transition state of the gas-phase protolysis Ni(CH2CHCH2)Cp + HCl → NiCpCl + CH3CHCH2, S = 1 pathway | ωB97X-D3(BJ) | H-C distance (forming bond): 2.16 Å | H-C Mayer bond order (forming bond): 0.09
the gas-phase reaction RuCp2 + Si(NH2)4 → Ru(NHSi(NH2)3)Cp + CpH, second reactant: a molecular model of an amino group; surface modeled: silicon nitride | ωB97X-D3(BJ) | H-C distance (new bond in the second product): 1.11 Å | H-C Mayer bond order (new bond in the second product): 0.92
transition state of the gas-phase protolysis MoCp(CO)2(NO) + HCOOH → Mo(HCOO)(CO)2(NO) + CpH, singlet PES | ωB97X-D3(BJ) | H-C distance (forming bond): 1.35 Å | H-C Mayer bond order (forming bond): 0.48
transition state of the gas-phase silylation Sc(MeCp)3 + SiH4 → Sc(MeCp)2(SiH3) + MeCpH, singlet path; MeCpH: 1-methylcyclopentadiene | ωB97X-D3(BJ) | H-C distance (forming bond): 1.45 Å | H-C Mayer bond order (forming bond): 0.40
product complex of the gas-phase protolysis Mo(CH2CHCH2)Cp(CO)2 + HCOOH → Mo(CH2CHCH2)(HCOO)(CO)2 + CpH, total electron spin 0 | ωB97X-D3(BJ) | H-C distance (bond that the reaction forms): 1.10 Å | H-C Mayer bond order (bond that the reaction forms): 0.93
transition state of the gas-phase protolysis MnCp2 + N2H4 → Mn(NH2NH)Cp + CpH, sextet path | ωB97X-D3(BJ) | H-C distance (forming bond): 1.26 Å | H-C Mayer bond order (forming bond): 0.65
transition state for formation of Sn(SiH3)(CH3)3 and CH4 from Sn(CH3)4 and SiH4 by homogeneous vapor-phase silylation, singlet PES | ωB97X-D3(BJ) | H-C distance (forming bond): 1.34 Å | H-C Mayer bond order (forming bond): 0.44
reactant complex of the gas-phase reaction Hf(CH3O)3Cp + SiH3NHSiH3 → Hf(N(SiH3)2)(CH3O)3 + CpH, singlet; second reactant: a molecular model of an imide bridge; surface modeled: silicon nitride | ωB97X-D3(BJ) | H-C distance (bond that the reaction forms): 2.98 Å | H-C Mayer bond order (bond that the reaction forms): 0.00
intermediate in the addition reaction MoO2Br2 + HCHO → Mo(HCOO)(OH)Br2 in the gas phase, singlet, whose only reacting bonds are the old H-C and the new C-O | ωB97X-D3(BJ) | H-C distance (bond that the reaction breaks): 1.10 Å | H-C Mayer bond order (bond that the reaction breaks): 0.93 | H-O distance (bond that the reaction forms): 3.87 Å | H-O Mayer bond order (bond that the reaction forms): 0.00 | C-O distance (bond that the reaction forms): 1.42 Å | C-O Mayer bond order (bond that the reaction forms): 0.85
pre-reactive complex for the protonolysis reaction Ga(C2H5)3 + N2H4 → Ga(NH2NH)(C2H5)2 + C2H6 in the gas phase, total electron spin 0 | ωB97X-D3(BJ) | H-C distance (bond that the reaction forms): 2.62 Å | H-C Mayer bond order (bond that the reaction forms): 0.00
transition state of the gas-phase reaction Hf(N(CH3)2)3Cp + Si(NH2)4 → Hf(NHSi(NH2)3)(N(CH3)2)3 + CpH, singlet path; second reactant: a molecular model of an amino group; surface modeled: silicon nitride | ωB97X-D3(BJ) (remark: another of the model's groups binds in the highest saddle, which may lie too low) | H-C distance (forming bond): 1.36 Å | H-C Mayer bond order (forming bond): 0.55
the reactant complex of the gas-phase reaction Al(CH3CH(CH3)O)(CH3)2 + Si(NH2)4 → Al(NHSi(NH2)3)(CH3CH(CH3)O)(CH3) + CH4, singlet; second reactant: a molecular model of an amino group; surface modeled: silicon nitride | ωB97X-D3(BJ) | H-C distance (bond that the reaction forms): 3.17 Å | H-C Mayer bond order (bond that the reaction forms): 0.00
transition state for formation of Al(SiH3)(CH3)Cl and CH4 from Al(CH3)2Cl and SiH4 by homogeneous vapor-phase silylation, singlet PES | ωB97X-D3(BJ) | H-C distance (forming bond): 1.51 Å | H-C Mayer bond order (forming bond): 0.31
product complex of the gas-phase protolysis Ir(EtCp)(cod) + HI → Ir(cod)I + EtCpH, singlet; EtCpH: 1-ethylcyclopentadiene, cod: 1,5-cyclooctadiene | ωB97X-D3(BJ) | H-C distance (bond that the reaction forms): 1.10 Å | H-C Mayer bond order (bond that the reaction forms): 0.94
product complex for the gas-phase protonolysis reaction Rh(CH2CHCH2)3 + H2O2 → Rh(CH2CHCH2)2(OOH) + CH3CHCH2, total electron spin 0 | ωB97X-D3(BJ) | H-C distance (bond that the reaction forms): 1.10 Å | H-C Mayer bond order (bond that the reaction forms): 0.94
product complex of the gas-phase protolysis Ru(dmpd)2 + HCl → Ru(dmpd)Cl + Hdmpd, singlet; Hdmpd: 2,4-dimethyl-1,3-pentadiene, dmpd: 2,4-dimethylpentadienyl | ωB97X-D3(BJ) | H-C distance (bond that the reaction forms): 1.10 Å | H-C Mayer bond order (bond that the reaction forms): 0.95